First-principles data

At the DFT-r2SCAN level, YRhAl (P-62m) shows a ρλ along the worst axis of 27.7 ×10⁻¹⁶ Ω m².